First-principles data

Hf in P6_3/mmc, #194, interstitial silicon diffusion / DFT-r2SCAN / m_Si at the TS: 0 Bohr magnetons / relaxation volume at the saddle point: 19.4 Å³ / shortest Si-Hf interatomic distance at the saddle point: 2.45 Å